{"formula": "wurtz-stannite Ag2CdSiS4", "case": "As incorporated on the Cd sublattice (AsCd), 1/4 substitution", "xc": "r2SCAN", "energy of substitution [eV]": 2.80}
{"formula": "Fe-Pt compound Fe7Pt6", "sg": "No. 166", "case": "(10-11) face, 8.1 Å thick layer", "xc": "PBEsol", "specific surface energy [J m⁻²]": 2.23}
{"formula": "Ti4MoC4 (titanium molybdenum carbide)", "sg": "No. 87", "case": "(100) face, 13.5 Å thick layer", "xc": "r2SCAN", "N(E) within ~0.2 eV of E_F [states/eV per atom]": 0.467}
{"formula": "Y-Hf-Rh compound Y4HfRh5", "sg": "No. 123", "case": "(110) face, 7.0 Å thick layer", "xc": "r2SCAN", "specific surface energy [J m⁻²]": 1.45}
{"formula": "IrPt2B2 (iridium platinum boride)", "sg": "No. 12", "case": "(100) face, 12.1 Å thick layer", "xc": "HSE06", "electron work function [eV]": 5.27}
{"formula": "Hf-Ta-Mn compound HfTaMn2", "sg": "No. 123", "case": "(110) face, 8.7 Å thick layer", "xc": "LDA", "electron work function [eV]": 4.29}
{"formula": "Fe5WSi4 (iron tungsten silicide)", "sg": "No. 123", "case": "(110) face, 5.8 Å thick layer", "xc": "HSE06", "calculated electronic band gap [eV]": 0.00}
{"formula": "Pb2SeTe", "sg": "No. 141", "case": "(100) face, 9.4 Å thick layer", "xc": "PBEsol", "specific surface energy [J m⁻²]": 0.23}
{"formula": "Cd3O2Cl2", "sg": "No. 14", "case": "(001) face, 8.9 Å thick layer", "xc": "r2SCAN", "EA [eV]": 4.51}
{"formula": "IrPd3Zn4", "sg": "P4/mmm", "xc": "PBEsol", "average volume per atom [Å^3/atom]": 13.6}
{"formula": "Ta-Co-Cu-Al compound TaCoCuAl", "sg": "No. 216", "case": "(110) face, 4.2 Å thick layer", "xc": "HISS+SOC", "EA [eV]": 4.58}
{"formula": "SnPtSe4 (tin platinum selenide)", "sg": "No. 12", "xc": "r2SCAN+rVV10", "effective mass of electrons [mₑ]": 0.34}
{"formula": "HfZr4Se7Te3", "sg": "No. 156", "case": "neutral Hf-on-Zr antisite defect (HfZr) (site 2 of 4), vs. pure elements, 45 atoms/cell", "xc": "r2SCAN+D3(BJ)+SOC", "remark": "doubtful: it includes the strain energy of another functional's geometry", "ΔE_f [eV]": 0.15}
{"formula": "TiNbGe (titanium niobium germanide)", "sg": "No. 189", "case": "(10-10) face, 11.9 Å thick layer", "xc": "r2SCAN+SOC", "electron work function [eV]": 4.13}
{"formula": "BiAs2S4", "sg": "No. 1", "case": "Ge incorporated on the Bi sublattice (GeBi) (site 1 of 2), 1/4 substitution", "xc": "PBEsol+D3(BJ)", "total spin moment m_s of the cell [μ_B]": 1, "highest spin magnetic moment among all atomic sites [μ_B]": 0.123}
{"formula": "Ir-Co-Pt-Al compound Ir2Co2PtAl5", "sg": "No. 12", "case": "neutral Pt-on-Ir antisite defect (PtIr), 30-atom simulation cell", "xc": "r2SCAN+SOC", "N(E) within ~0.4 eV of E_F [states/eV per atom]": 0.353}
{"formula": "Hf4Co7Ge6 (hafnium cobalt germanide)", "sg": "No. 229", "case": "W incorporated on the Co sublattice (WCo) (6-fold site), 1/14 substitution", "xc": "r2SCAN", "energy of substitution [eV]": 0.52}
{"formula": "TiS2I2", "sg": "No. 12", "case": "atomically thin sheet, 3 monolayers", "xc": "LDA", "EA [eV]": 5.35}
{"formula": "ZrTi2Sn2Se10 (zirconium titanium tin selenide)", "sg": "No. 12", "xc": "r2SCAN+D3(BJ)", "a [Å]": 13.85, "length of lattice vector b [Å]": 3.712, "unit-cell edge length c [Å]": 14.38, "density ρ [g/cm³]": 5.460, "average nearest-neighbor distance ⟨d_NN⟩ [Å]": 2.609, "β (conventional cell) [degrees]": 91.99}
{"formula": "CaRuP (calcium ruthenium phosphide)", "sg": "No. 129", "case": "(101) face, 10.4 Å thick layer", "xc": "HSE12", "remark": "doubtful: the cells may differ in a second way, such as a distortion that only some of them made, so their differences needn't come from the stated change", "electron work function [eV]": 3.36}
{"formula": "NaMnO4 (sodium permanganate)", "sg": "No. 14", "case": "Re incorporated on the Mn sublattice (ReMn), 1/4 substitution", "xc": "HSE06", "remark": "doubtful", "energy of substitution [eV]": -4.86}
{"formula": "GeAl2O4", "sg": "No. 40", "case": "neutral missing Ge atom (VGe), 42-atom simulation cell", "xc": "SOGGA", "remark": "doubtful: the run may have ended in a false, metastable or unconverged electronic or spin state", "highest spin magnetic moment among all atomic sites [μ_B]": 0.000}
{"formula": "K5AuCl4", "sg": "C2/m", "case": "(010) surface, 4.4 Å film", "xc": "HISS+SOC", "calculated electronic band gap [eV]": 4.08}
{"formula": "SrRuSi3 (strontium ruthenium silicide)", "sg": "No. 107", "case": "As incorporated on the Si sublattice (AsSi) (4-fold site), 1/27 substitution", "xc": "rMS-RPBEl", "remark": "doubtful: it includes the strain energy of another functional's geometry", "energy of substitution [eV]": -0.35}
{"formula": "SrAg2GaSi (strontium silver gallium silicide)", "sg": "No. 107", "case": "(100) face, 8.9 Å thick layer", "xc": "HSE06", "remark": "doubtful: it includes the strain energy of another functional's geometry", "specific surface energy [J m⁻²]": 0.86}
{"formula": "Sc2Ta3C4 (scandium tantalum carbide)", "sg": "No. 12", "case": "neutral missing Sc atom (VSc), vs. pure elements, 27 atoms/cell", "xc": "PET-MAD-S 1.6 (machine-learned potential)", "ΔE_f [eV]": 5.28}
{"formula": "PtBi2Se", "sg": "R-3m", "case": "Te substituting for Se, 1 in 7", "xc": "LDA", "N(E) within ~0.4 eV of E_F [states/eV per atom]": 0.486}
{"formula": "Pd2P (palladium phosphide)", "sg": "No. 225", "case": "(111) face, 9.8 Å thick layer", "xc": "PBEsol+DMFT", "highest long-lived on-site d-electron moment in the paramagnetic (PM) phase [μ_B]": 0.025, "instantaneous d-shell moment (maximum over sites) [μ_B]": 0.807, "QP mass enhancement": 1.037}
{"formula": "Hf3ZrO8 (hafnium zirconium oxide)", "sg": "No. 6", "case": "P incorporated on the O sublattice (PO) (site 2 of 8), 1/16 substitution", "xc": "r2SCAN", "remark": "doubtful", "energy of substitution [eV]": 8.35}
{"formula": "Hf2ZrTiSe8 (hafnium zirconium titanium selenide)", "sg": "No. 10", "case": "atomically thin sheet, 2 monolayers", "xc": "r2SCAN+D3(BJ)", "EA [eV]": 5.37}
{"formula": "CuCd2AlS4 (copper cadmium aluminum sulfide)", "sg": "No. 82", "xc": "TASK", "effective mass of electrons [mₑ]": 0.25}
{"formula": "Rh-Pt compound RhPt", "sg": "No. 166", "case": "(10-11) face, 7.0 Å thick layer", "xc": "r2SCAN+SOC", "electron work function [eV]": 5.33}